compound & system & functional & remark & mean absolute ⁷¹Ga NQCC (C_Q) over all Ga nuclei [MHz] & average magnitude of C_Q(⁷¹Ga) for the 22 Ga atoms bonded to 4 O [MHz] \\
\hline
low-density amorphous InGaZnO₄ (5.24 g/cm³) & 24 Ga atoms, pristine, quenched model 7 & DFT (r2SCAN) & such values missed their lab check; a learned potential made the glass & 17.5 & 17.6 \\